DFT results

formula & method & remark & energy change on moving the defect from bulk RuAl to the boundary (negative if energetically favourable) [eV] \\
\hline
diffusion of the pair of substitutional P and a vacancy on Ru sites along the Σ9 (221)[1-10] symmetric tilt grain boundary in CsCl-type RuAl & PBEsol & not checked against measurements; the defect's lowest form includes an antisite, and might come apart & -2.73 \\